First-principles data

InAl2As3 (No. 44), 4 GPa by DFT (r2SCAN) → longest center-to-vertex distance in the As coordination polyhedron 2.600 Å, volume change -4.987 %